Calculated properties

We ran r2SCAN on r2SCAN+rVV10 geometries on a Zn atom (in C2H5Zn; bonded to C, and to 2 Ti of the surface) of the adsorbed product of the step ZnEt2 → ZnEt* + Et* on clean TiN(100) surface (θ = 0.86 nm⁻²) (remark: the product may have lower forms) and found that its Bader charge on Zn in the ground state is 0.16 e, its q<sub>Bader</sub>(Zn) with the core hole (hole charge included) is 0.44 e and its Bader electrons gained by the adsorbate upon core-hole creation (overestimates the charge transfer) is 0.76.
We ran HSE06 on the complex formed by a Cl dopant on an O site and a Ta dopant on a Zr site in monoclinic zirconia in P2<sub>1</sub>/c (charge 0, spin 1, on the O site with 3 Zr at a mean 2.09 Å, about C1 symmetry, nucleus: Zr with 7 O at 2.05 to 2.28 Å, 3.19 Å from the atom with the most spin) (remark: hardly checked against measurements for such a metal; the isotropic part lacks core polarization) and found that its b(⁹¹Zr) (axial hf coupling, A∥ = a + 2b) is -1.00 MHz.
When a threefold-coordinated Ge with a dangling bond, bonded to two Ge and one Si, near the interface of SiO<sub>2</sub> on strain-relaxed Si<sub>0.25</sub>Ge<sub>0.75</sub>(001) (0.5 Å into the Si0.25Ge0.75 from interface 2, total charge 0, reaction: Ge• + H2O → Ge-OH + H) is calculated with HISS + transition-state theory with a kT/h prefactor (remark: one path at one site in one model; the bonds that change differ from those named; the released atom ends up bonded, not free; may include a change elsewhere in the stack; not checked against measurements), the log10 k_−1 (k_−1 in s⁻¹, reverse step, ZPE-corrected) at 125 °C is 1.1.
We ran r2SCAN on r2SCAN+rVV10 geometries on a free-standing (001) film of 6 cation layers cut from monoclinic (P21/c) HfO2 (2×1 cell, bare, doped with 1 La for Hf and 1 F for O per 53 Å² cell, dopants in the outermost cation layer) (remark: not checked against measurements) and found that its solution energy of La taking up hexagonal La<sub>2</sub>O<sub>3</sub> and HF and giving off monoclinic HfO<sub>2</sub> and H<sub>2</sub>O is -2.927 eV per La and its doping-induced shift of the dopant-side vacuum level relative to the far-side vacuum level is -1.04 eV.
We ran HSE06 on a Sc dopant on a Hf site in polar orthorhombic hafnium oxide in Pca2<sub>1</sub> (charge +1, spin 1, about C1 symmetry, nucleus: Sc with 7 O at 2.08 to 2.28 Å, part of the defect, 2.15 Å from the atom with the most spin) (remark: a lower, rearranged state exists; the electron may be partly the host's own) and found that its spin-up minus spin-down electron count in the atom's Voronoi cell is -0.018 electrons, its s-projected spin magnetization within the atom's PAW sphere is -0.002 electrons, its p-orbital spin population in the atom's PAW sphere is -0.004 electrons and its d contribution to the site's PAW-sphere spin magnetisation is -0.019 electrons.
We ran r2SCAN on a Zn atom (bonded to 4 O; 3.55 Å from the defect) at an O vacancy holding one H (charge +1; as H on metal; the missing O was bonded to 4 Zn; nearest metals Zn at 1.6 Å, Zn at 2.0 Å, Zn at 2.1 Å, Zn at 2.9 Å and Zn at 3.5 Å) in amorphous Ga-Zn oxide (Ga:Zn = 1:5) (remark: such values missed their lab check; a learned potential made the glass) and found that its ⁶⁷Zn C_Q is -10.8 MHz and its electric field gradient asymmetry parameter is 0.87.
When a Zn atom (bonded to 4 O; 3.48 Å from the defect) at an O vacancy (charge +2; the missing O was bonded to 4 In; nearest metals In at 2.4 Å, In at 2.5 Å, In at 2.5 Å, In at 2.7 Å and Zn at 3.5 Å) in amorphous In-Zn-O with In:Zn = 2:1 is calculated with LAK on r2SCAN geometries (remark: such values missed their lab check; a learned potential made the glass), the ⁶⁷Zn C_Q is 29.6 MHz.
We ran one-shot HSE06 on r2SCAN+rVV10 orbitals and geometries on an isolated slab of 6 cation layers cleaved from bulk rutile TiO<sub>2</sub> (P42/mnm) along the (110) plane (2×1 surface cell, unpassivated surfaces, 2 Ga_Ti and 1 V_O per 38 Å² supercell, dopants in the first (outermost) cation layer) (remark: not checked against measurements; one-shot gaps come out too wide in this compound; the k-mesh can miss a band edge) and found that its electron affinity of the surface near the dopants is 4.06 eV, its electron affinity E<sub>ea</sub> of the film face away from the dopants is 4.40 eV and its theoretical E<sub>gap</sub> (counting any surface states) is 3.92 eV.
We ran HISS on an interstitial H atom near the interface of a HfO<sub>2</sub> layer on Ge(001) (0.2 Å into the Ge from interface 1, the upper (001) face of Ge against HfO2, bonded to 1 O at charge +1, bonded to 1 O at charge -1, Fermi level at the VBM of Ge, against H2 molecules) (remark: one site in one model; the H stays a proton, with its electrons on the stack's own atoms; not checked against measurements) and found that its defect formation energy E<sub>f</sub> for q = -1 is 0.57 eV.
We ran transition-state theory with Eckart tunneling on r2SCAN-D4//ωB97X-D3(BJ) on the gas-phase ligand-exchange reaction CrO<sub>2</sub>Cl<sub>2</sub> + SiH<sub>2</sub>I<sub>2</sub> → CrO<sub>2</sub>ClI + SiH<sub>2</sub>ClI (remark: not checked against measurements) and found that its log10 rate constant (cm3 molecule-1 s-1, 100 °C, high-P limit) is -29.8, its log10 rate constant (cm3 molecule-1 s-1, 200 °C, high-P limit) is -26.7, its log10 rate constant (cm3 molecule-1 s-1, 300 °C, high-P limit) is -24.7 and its log10 rate constant (cm3 molecule-1 s-1, 400 °C, high-P limit) is -23.3.
When gaseous Y(EtCp)2 (name: bis(ethylcyclopentadienyl)yttrium) is calculated with G0W0@ωB97X-D3(BJ)//ωB97X-D3(BJ) (remark: not checked against measurements), the binding energy of the occupied level numbered 1 from the HOMO, degenerate sets counted once is 4.7 eV, the binding energy of the occupied level numbered 2 from the HOMO, degenerate sets counted once is 8.3 eV, the binding energy of the occupied level numbered 3 from the HOMO, degenerate sets counted once is 8.5 eV, the binding energy of the occupied level numbered 4 from the HOMO, degenerate sets counted once is 8.8 eV, the binding energy of the occupied level numbered 5 from the HOMO, degenerate sets counted once is 12.1 eV and the binding energy of the occupied level numbered 6 from the HOMO, degenerate sets counted once is 12.3 eV.
We ran RPBE//rev-vdW-DF2 on the reaction OH* → H* + O* on Ni-terminated δ-Ni2Si(100) (axes b < a < c) precovered with 13.4 Si per nm² (1.05 nm² cell) (remark: not checked against measurements; the surface itself rearranges) and found that its reaction energy relative to isolated adsorbed species, without coadsorbate interactions is -0.46 eV.
When gas-phase N<sub>2</sub>H<sub>4</sub> activation by Pt(CH<sub>2</sub>CHCH<sub>2</sub>)<sub>2</sub> through oxidative addition to yield Pt(CH<sub>2</sub>CHCH<sub>2</sub>)<sub>2</sub>(NH<sub>2</sub>)<sub>2</sub> is calculated with r2SCAN-D4//ωB97X-D3(BJ) (remark: the same calculation in ωB97M-V missed its lab check on activation energies; spin-contaminated), the enthalpy barrier at 298 K with respect to the free reactants on the singlet potential energy surface is 173.3 kJ mol⁻¹.
We ran RPBE//rev-vdW-DF2 on the reaction Co(acac)3* → Co(CH3C(O)CHC(CH2)O)(acac)2* + H* on Si-terminated CoSi2(111) precovered with 6.1 H per nm² (1.49 nm² cell, acac: acetylacetonate) (remark: any barrier to entering the layer is left out) and found that its transition-state energy referenced to the vapor-phase reactant is 2.64 eV.
When a Ga atom (with a share of the trapped electrons; neighbours O at 1.84, 1.95 and 2.05 Å; nearest metal Ga at 2.63 Å; 1.49 Å from the defect) at an O vacancy (charge 0; the missing O was bonded to 3 Ga; nearest metals Ga at 1.5 Å, Ga at 1.5 Å, Ga at 2.4 Å, Ga at 3.0 Å and Ga at 3.0 Å) in amorphous In-Ga-O with In:Ga = 1:2 is calculated with LAK ΔSCF on r2SCAN geometries (remark: not checked against measurements; a learned potential made the glass), the Ga 2p BE shift vs. mean Ga BE of the defect-free film is -0.13 eV.
We ran PBEsol on the band of the symmetric N-C stretch of CH3 bonded to N (2 modes per cell) at the reacting site before the step O-H* + O-Hf(C5H5)(NMe2)2* → (O)2Hf(C5H5)(NMe2)* + HNMe2 (earlier: HfCp(NMe2)3 binds at O-H and loses NMe2 as HNMe2) on amorphous SiO<sub>2</sub> surface carrying 4.1 × 10¹⁴ OH/cm² (computational cell 1.5 nm² in area) (remark: not checked against measurements; one small patch, and a learned potential made the glass; rough, from few k-points) and found that its sum of the two in-plane components of the infrared intensity per cell is 440 km/mol.
We ran r2SCAN on the complex formed by an Al substitutional and a Mg substitutional in C (carbon) in Fd-3m (ground-state configuration in each charge state) and found that its acceptor ionization energy (0/−) is 1.15 eV, its pressure coefficient of the energy separation from the VBM up to the (0/-1) level is 1 meV/GPa and its shift per unit pressure of the (0/-1) trap depth measured from the conduction band edge, E<sub>C</sub> − E<sub>T</sub> is 4 meV/GPa.
When the complex formed by a Sc dopant on a Si site and a C self-interstitial in 4H-silicon carbide in P6<sub>3</sub>mc (quasi-cubic Si site, spin moment 0 μB in charge state +1 and 1 μB in charge state 0) is calculated with HISS + one-dimensional multiphonon theory with HSE06 coupling (remark: a lower electronic state was found; from an extrapolated curve; other routes probably dominate; such values missed their lab check badly, and real capture can be far faster), the direct NMP electron capture cross section, 300 K, charge state +1 is 5.8e-18 cm².
We ran RPBE//rev-vdW-DF2 on SiH<sub>4</sub> adsorbed at 9.7 CO nm⁻² precoverage on the Si-terminated tetragonal MoSi<sub>2</sub>(112) surface (slab area 1.24 × 10⁻¹⁴ cm² per cell) (remark: the same calculation in rev-vdW-DF2 missed its lab check on clean surfaces; the surface itself rearranges; an adsorbed state may be short-lived; the layer has a lower arrangement that the search missed; may include a further rebuilding of the surface) and found that its E<sub>ads</sub> (negative if bound) is 0.30 eV and its adsorption energy penalty vs. the clean surface (positive = weaker binding) is 0.19 eV.
When the reaction Ru(hfac)2(CO)2* → Ru(hfac)2(CO)* + CO* on Ru(0001) precovered with 0.6 hfac per nm² (1.59 nm² cell, hfac: hexafluoroacetylacetonate) is calculated with rev-vdW-DF2 (remark: this method missed its lab check on clean surfaces' barriers), the change in apparent activation energy relative to the clean surface, both measured from the gas phase is -0.01 eV.
When a C atom (in a molecule with no bond to the surface; bonded to N and 3 C; one of 2 alike) of intact adsorbed W(NtBu)2(NMe2)2 on hydroxyl-covered (0001) face of alpha-Al<sub>2</sub>O<sub>3</sub> bearing 15.3 bridged OH groups per square nanometre (θ = 0.73 nm⁻²) is calculated with r2SCAN+rVV10, the d_C-N is 1.44 Å, the smallest bonded C–C distance is 1.53 Å, the longest C-C bond distance is 1.54 Å and the vertical position with respect to the top non-H surface atom prior to adsorption is 3.9 Å.
When the complex formed by a Cl dopant on an O site and H in an interstitial position in Cu<sub>2</sub>O (cuprous oxide) in Pn-3m (charge 0, atom: Cl with 5 Cu at 2.19 to 2.77 Å, part of the defect) is calculated with PBEsol ΔSCF on r2SCAN geometries (remark: such values missed their lab check, which had only other elements), the Cl 2p XPS chemical shift vs. Cl on the O site (q = +1) is -3.12 eV.
When a Mn dopant on a B site in BN (boron nitride) in F-43m (charge +2, spin 1, about Td symmetry, nucleus: B with 4 N at 1.56 to 1.57 Å, 3.63 Å from the atom with the most spin, mean of 6 alike) is calculated with DD-PBE0 on HSE06 geometries, the isotropic component of the boron-11 hyperfine interaction is 0.26 MHz, the dipolar hyperfine coupling T of ¹¹B (A∥ = a<sub>iso</sub> + 2T) is 0.62 MHz, the C<sub>Q</sub>(¹¹B) is -0.25 MHz and the spin-up minus spin-down electron count in the atom's Voronoi cell is 0.000 electrons.
When a Rh dopant on a Ti site in Pb<sub>2</sub>ZrTiO<sub>6</sub> (PZT 50/50) in R3m is calculated with DD-RSH-CAM, the nearest-neighbor Rh-O distance (charge state +4) is 1.82 Å, the displacement of Rh from the lattice site in charge state +4 is 0.25 Å, the nearest-neighbor Rh-O distance (charge state +3) is 1.77 Å, the displacement of Rh from the lattice site in charge state +3 is 0.21 Å, the nearest-neighbor Rh-O distance (charge state +1) is 1.76 Å and the displacement of Rh from the lattice site in charge state +1 is 0.16 Å.